Simulation summary

r2SCAN molecular dynamics predicts that the recoil ejection of HfBr2 from the surface of amorphous HfO2 (6.7 OH per nm²) after substitution of Br for OH at 6.7 per nm² (kick along the outward normal to the group HfBr2 as a whole, which has 2 Hf-O and 1 Hf-Br bonds to the surface and whose Hf lies 2.07 Å below the highest atom, 1.19 nm² cell at 0 K, one trajectory after a recoil of 11.31 eV) (remark: may be off, as the trajectory didn't conserve energy well; a learned potential made the glass) has a ΔE_pot at 23.04 fs of 1.34 eV, a ΔE_pot at 43.92 fs of 2.18 eV, a ΔE_pot at 67.82 fs of 3.46 eV, a ΔE_pot at 94.31 fs of 4.40 eV, a ΔE_pot at 124.06 fs of 5.19 eV and a ΔE_pot at 158.27 fs of 5.85 eV.